Computed values

When Ni₂AgCu₅ in No. 25 (uniaxial strain ε = -3% along [100]) is calculated with HISS, the DOS near EF (about ±0.2 eV) is 0.273 states/eV per atom, the E(ε) − E(0) is 4.424 meV/atom and the σ_uniaxial (tensile > 0) is -3.526 GPa. We ran MGGAC on MgHg₂ZnTe₄ in No. 115 and found that its computed Eg is 1.61 eV. When Ta₄MoSSe₉ in No. 160 (biaxial ε∥ = +2.4%, (0001) plane) is calculated with r2SCAN+rVV10, the out-of-plane strain ε⊥ for the (0001) orientation is -0.959 %. When BeZn3Se2Te2 in Pmm2 is calculated with DFT (PBEsol), the onset of the high-absorption region (α ≥ 10/μm) is 2.510 eV, the reflectance at 589 nm is 28.36 %, the refractive index at 589 nm is 3.269, the k at 589 nm is 0.167, the refractive index at 193 nm is 1.657 and the k at 193 nm is 2.504.